DFT results

Task: estimate the DFT (r2SCAN) result for trigonal BIr2Pt2 (No. 156).
Answer: crystallographic density D_x 19.72 g/cm^3, energy relative to competing phases 70 meV/atom, E_coh 6.47 eV atom⁻¹ and total DOS at the Fermi energy 0.87 per eV per atom

Task: estimate the rev-vdW-DF2 result for TlF-I (P4/nmm).
Answer: crystallographic density D_x 8.48 g/cm^3
In experiments on TlF (Pbcm), the density is 8.36 g/cm³ (293 K).

Q: What does DFT (r2SCAN) give for BeW2O7 (Pnn2)?
A: The crystallographic density D_x is 6.30 g/cm^3 and the E_coh is 6.31 eV atom⁻¹.

Task: estimate the DFT (r2SCAN) result for orthorhombic Au3GeLi3Sb2 (No. 44).
Answer: crystallographic density D_x 8.54 g/cm^3, energy relative to competing phases 39 meV/atom, E_coh 3.09 eV atom⁻¹ and total DOS at the Fermi energy 0.37 per eV per atom